First-principles data

## triclinic BaAlGaSiSe6 (P1, triclinic)
LDA results
energy of mixing from BaGa2SiSe6 and BaAl2SiSe6 in the P1 structure: 1.367 meV/atom